Computed values

tetragonal In₂GaP₂As in I4̄m2; r2SCAN; calculated lowest direct bandgap: 0.844 eV
Ge5SSe2Te2 in R3m; ωB97X (remark: doubtful: the k-mesh, or the interpolation on it, may be too coarse); calculated lowest direct bandgap: 6.407 eV
NaC2Se2 in C2/m; GW (G0W0 from PBEsol); calculated lowest direct bandgap: 2.036 eV
GeInF5 in C2/c, on the lattice of GeBiF5; HSE06; calculated lowest direct bandgap: 4.564 eV
ScF3 in Pm-3m; HISS; calculated lowest direct bandgap: 10.60 eV
monoclinic B₅N₂PAs₂ in Cm; HISS+SOC; calculated lowest direct bandgap: 2.309 eV; hole effective mass (harmonic mean over directions): 0.302 m₀
rhombohedral ordered GeS₀.₂₅Se₀.₂₅Te₀.₅ in R3m; r2SCAN; calculated lowest direct bandgap: 0.766 eV
MgZn3STe3 in Amm2; PBEsol0; calculated lowest direct bandgap: 2.028 eV